orthorhombic Co2Pt (Pnma) was studied in PBEsol+DMFT, where its max. long-lived d moment (PM state) equals 0.988 Bohr magnetons, its largest equal-time local magnetic moment of any d shell equals 1.700 Bohr magnetons and its m*/m_band equals 2.419.
Within WC, orthorhombic TaWRh4Ni2 (Amm2) (1:1 superlattice) is found to have an electronic DOS in a window of about ±0.4 eV centered on the Fermi energy of 0.648 states/eV per atom.
lithium niobite (LiNbO2) was studied in PBEsol, where its E_form equals -2.53 eV per atom.
Within PBEsol, tetragonal BaCrNiAs2 (I-4m2) (remark: doubtful) is found to have a spin polarisation in the vicinity of the Fermi level of 30.91 %.